Calculated properties

Compound & Space group & Case & Method & Remark & Result \\
\hline
low-density non-crystalline InGaZnO4 (mass density 4.75 g/cm³) & - & Ga atom (neighbours O at 1.81, 1.82 and 1.83 Å; nearest metal In at 3.14 Å; 1.89 Å from the defect) at an O vacancy (charge +1; the missing O was bonded to 2 In and 1 Ga; nearest metals Ga at 1.9 Å, In at 2.0 Å, In at 2.5 Å, Ga at 3.3 Å and In at 3.7 Å) & HSE06 on r2SCAN geometries & not checked against measurements; a learned potential made the glass; this method's Ga and In couplings were 30 to 70% too small in two measured radicals; the isotropic part lacks core polarization; this form is never the stable one in HSE06 & isotropic ⁶⁹Ga hyperfine coupling 476 MHz; principal ⁶⁹Ga hyperfine value (smallest in size) 436 MHz; principal ⁶⁹Ga hyperfine value (middle in size) 437 MHz; principal ⁶⁹Ga hyperfine value (largest in size) 557 MHz \\
single Hf-for-Mo substitution 1.7 Å deep in the Si-terminated (10-11) slab of hexagonal MoSi2 & - & - & rev-vdW-DF2 & - & height of Hf above the clean surface's top atoms -1.38 Å; displacement of Hf from the lattice site 0.29 Å; distance from Hf to the nearest Si 2.64 Å; distance from Hf to the nearest Mo 3.18 Å; Bader charge of Hf 1.26 e; largest displacement of a host atom 0.26 Å \\
SiO2 in a low-density amorphous state & - & one H2O molecule, in the ring of 7 Si and 7 O forming one cell's limiting constriction, whose centre lies 2.38 Å from the nearest atom of the undistorted network, shortest contact 1.89 Å for H···O & r2SCAN+rVV10 & the glass is a bond-switching model; one of the path's saddles is unconfirmed, so the barrier may be too low; a lower path may be missing & length of the hop over the barrier 4.2 Å; largest net move of an atom of the glass in the hop over the barrier 0.5 Å; barrier of that single hop from its shallower side (at coarser settings) 0.29 eV; barrier of that single hop from its deeper side (at coarser settings) 0.37 eV \\
SiH3SiH2SiH2* dissociation into SiH3SiH2* and SiH2* on the Co/Si-terminated CoSi(100) surface & - & - & RPBE//rev-vdW-DF2 & not checked against measurements; an adsorbate has partly split & reaction energy (each species adsorbed separately) 0.05 eV \\
Si(111), with one H on each top Si atom & - & etch step (*Si)GeHF2 + H2O(g) → *SiH + GeHF2(OH)(g) (H2O breaking the last Ge-Si back bond), 1.15 nm² cell & ωB97M-V//r2SCAN+rVV10 with a CCSD(T) cluster correction & r2SCAN+rVV10 missed its lab check on barriers & activation barrier (from the adsorbed state) 2.18 eV; transition-state energy (relative to the separated reactants) 1.93 eV; reverse barrier (from the adsorbed products) 2.04 eV; overall barrier (largest rise from any state to a later one, desorption included) 2.18 eV \\
bare Cu(111) slab & - & reaction [C5H7O2]* + HfCp(NMe2)3 → NMe2* + [C5H7O2]Hf(C5H5)(NMe2)2* (HfCp(NMe2)3 = (cyclopentadienyl)tris(dimethylamido)hafnium) at a full inhibitor layer of acetylacetone (enol) (bound by Hacac → C5H7O2* + ½ H2; 2.7 per nm²), A = 1.48 nm² per cell & optB88-vdW//r2SCAN+rVV10 & not checked against measurements; an unconfirmed saddle & transition-state energy (relative to the separated reactants) 0.64 eV; activation barrier (from the adsorbed state) 1.66 eV \\
gas-phase dissociative ionization e⁻ + GaMe(NHMe) → Ga(NHMe)⁺ + CH3 + 2 e⁻ & - & - & r2SCAN-D4//ωB97X-D3(BJ) & not checked against measurements & thermochemical threshold energy at 0 K 8.91 eV \\
cubic diamond (C) & - & Ga_C center & r2SCAN with HSE06 band edges & a further charge may be stable; this method missed its lab check & highest stable charge 0.00 e; lowest stable charge -1 e \\
solution reaction HCl + Zr(OH)3(OZr(OH)3) → ZrCl(OH)3 + Zr(OH)4 (solvent: water) & - & 1 mol dm⁻³ in pure water, undissociated forms, no explicit solvent & LC-ωPBE-D3(BJ)/SMD//B3LYP-D4 & checked against only a few measurements & Gibbs energy of reaction at 25 °C -35.2 kJ/mol \\
amorphous Ga-Zn-O with Ga:Zn = 1:1 & - & Zn atom (neighbours O at 1.89, 1.93 and 1.97 Å; nearest metal Ga at 2.77 Å; 3.61 Å from the defect) at an O vacancy holding one H (charge 0; as H on metal; the missing O was bonded to 1 Ga and 3 Zn; nearest metals Zn at 2.0 Å, Zn at 2.0 Å, Ga at 2.0 Å, Zn at 2.1 Å and Zn at 3.6 Å) & r2SCAN & not checked against measurements; a learned potential made the glass; the isotropic part lacks core polarization; this form is never the stable one in HSE06 & isotropic ⁶⁷Zn hyperfine coupling 158 MHz; principal ⁶⁷Zn hyperfine value (smallest in size) 147 MHz; principal ⁶⁷Zn hyperfine value (middle in size) 148 MHz; principal ⁶⁷Zn hyperfine value (largest in size) 178 MHz \\
Ti(C2H5)Br3 dissociation into TiBr3 and C2H5 on the Al-terminated (110) surface of γ-TiAl & - & - & RPBE//rev-vdW-DF2 & this method puts whole depositions too far uphill; may include the slab's own magnetism & reaction energy (each species adsorbed separately) -0.05 eV \\
ferroelectric orthorhombic ZrO2 & - & Ti_i center & r2SCAN & - & distance from the Ti atom to its nearest neighbour, O (charge +4) 1.89 Å; distance from the Ti atom to its nearest neighbour, O (charge +3) 1.92 Å; distance from the Ti atom to its nearest neighbour, O (charge +2) 1.94 Å; distance from the Ti atom to its nearest neighbour, O (charge +1) 1.96 Å; distance from the Ti atom to its nearest neighbour, O (charge 0) 2.03 Å \\
Ru & P63/mmc & P migration by the interstitial mechanism, in the fastest direction, along [001], under 1 bar each of PH3 and H2, as if the solution stayed dilute and no compound formed & PBEsol + harmonic transition-state theory on rescaled r2SCAN geometries and vibrations & not checked against measurements; the small cell strains the interstitial, raising its energy; the small cell strains the saddle, raising its energy & log10 of the permeability in atoms/(m s) (100 °C) -35.6; log10 of the permeability in atoms/(m s) (400 °C) -9.6; log10 of the permeability in atoms/(m s) (800 °C) 2.6 \\
isolated Ni atom on a suspended pristine 1T-HfS2 monolayer & - & - & rev-vdW-DF2 on r2SCAN+rVV10 geometries & not checked against measurements & barrier to pass through the sheet from where it lands 2.37 eV \\
gaseous HfMe(OMe) & - & name: methoxo(methyl)hafnium & binary-encounter-Bethe (BEB) theory on Hartree-Fock orbitals with an ωB97M-V threshold & not checked against measurements; Hartree-Fock's electronic state may differ from DFT's & peak total electron-impact ionization cross section 12.8 Å²; electron energy at the peak of the ionization cross section 66 eV \\
LiF(100) & - & reaction Li* + F* + Hhfac(g) → Li vacancy + Li(hfac)(g) + HF(g) at a top Li atom (originally bonded to 5 F), 1.18 nm² cell & rev-vdW-DF2//r2SCAN+rVV10 & r2SCAN+rVV10 missed its lab check on which materials etch & overall reaction energy per atom removed 2.78 eV \\
clean Si0.25Ge0.75(001)-2×1 & - & band of the antisymmetric Si-Cl stretch of Cl bonded to Si (one mode per cell) at the reacting site after the step SiH2Cl2(g) → SiHCl2* + H* (at the two atoms of one dimer (bare Si and bare Si)), 2.5 nm² cell & PBEsol & not checked against measurements; the product may have lower forms & infrared intensity (per cell, field normal to the surface) 0.4 km/mol \\
an O vacancy near the interface of amorphous HfO2 on amorphous InGaZn4O7 & - & 5.5 Å into the amorphous HfO2 from interface 2, at a site bonded to 4 Hf, Fermi level at the VBM of amorphous InGaZn4O7, against O2 molecules & r2SCAN & one site in one model; a nearby site is lower; a lower state of another sort isn't counted; not converged with the cell's size; a lower structure may be missing; not checked against measurements & formation energy (charge +2) 0.18 eV \\
gaseous Al(SiCl3)Cl2 & - & name: dichloro(trichlorosilyl)aluminium & ωB97M-V without VV10//ωB97X-D3(BJ) & not checked against measurements & mean static electronic polarizability 17.8 Å³ \\
rearranged form of bare C54-TiSi2(001), after adsorbing 0.6 Cl per nm² & - & surface area of 1.57 nm² per cell & rev-vdW-DF2//r2SCAN+rVV10 & a rebuilt layer, which a real surface needn't reach & work function 4.67 eV; change in work function from the unmodified surface 0.09 eV \\
second intermediate in the aqueous cleavage of the Si-O bond of Si(CH(CH3)2)(OH)2-OSiH3 (a cluster model of a low-k film or a silane's monolayer) by HF & - & 3 further explicit waters, etchant at 1 mol/L, associative path; at this point: adduct & ωB97M-V/SMD//B3LYP-D4 & - & Si-O Wiberg bond order (bond to the leaving group) 0.31; intrinsic atomic orbital charge on the central Si 1.82 e; intrinsic atomic orbital charge on the leaving O -0.85 e; Si-F Wiberg bond order (new bond) 0.52 \\
interstitial H near the interface of SiO2 on Si0.5Ge0.5(001) strained to Si & - & 8.4 Å into the Si0.5Ge0.5 from interface 1, bonded to 1 Ge + 1 Si at charge +1, bonded to 1 Si at charge -1 & HSE06 & one site in one model & net spin moment (charge state 0) 1 μB; length of the H atom's shortest bond, to Si (charge state 0) 1.584 Å; intrinsic atomic orbital (IAO) charge of the H atom (charge state 0) -0.10 e; largest Hirshfeld spin of one atom, on Ge (charge state 0) 0.23 μB \\
4H-SiC & - & Cr_C center, lattice site of multiplicity 2 and Wyckoff letter a, bonded to 4 Si, bond lengths averaging 1.89 Å & r2SCAN & - & local moment on the Cr atom (charge 0, in its PAW sphere) 1.45 μB; local moment on the Cr atom (charge -1, in its PAW sphere) 0.78 μB \\
hexagonal GaN & - & O_i center, defect charge -2, conc. 1E20 cm-3, w/o free-carrier scattering, directional avg. & PBEsol (partly with r2SCAN force constants) + T-matrix and Boltzmann transport & the same calculation in r2SCAN missed its lab check on dopants that give free carriers; the defect's scattering is probably a little low & lattice thermal conductivity at 300 K (with only the defect's force-constant change, as if it had no mass) 95.5 W/(m K) \\